Calculated properties

| crystal | space group | system | method | result |
|---|---|---|---|---|
| molybdenum mononitride (MoN) | P6₃/mmc | strained +3% in shear between [11-20] and [1-100] | MACE-MPA-0 (machine-learned potential) | total energy per atom referenced to zero strain 5.482 meV atom⁻¹; shear stress τ 5.884 GPa |
| Al6Sb5As | Pm | -1.5% uniaxial strain along [100] | PET-MAD-S 1.6 (machine-learned potential) | total energy per atom referenced to zero strain 1.384 meV atom⁻¹; uniaxial stress (+ tensile, − compressive) -1.076 GPa |
| SnO2 | C2 | -2% biaxial strain in the (001) plane | PET-OMAD-S (machine-learned potential) | total energy per atom referenced to zero strain 1.888 meV atom⁻¹; mean biaxial stress (tension positive) -0.535 GPa |
| IrNb₂O₈Ru | Cmmm | +1.5% [010] uniaxial strain | SevenNet-0 (machine-learned potential) | total energy per atom referenced to zero strain 2.264 meV atom⁻¹; uniaxial stress (+ tensile, − compressive) 4.104 GPa |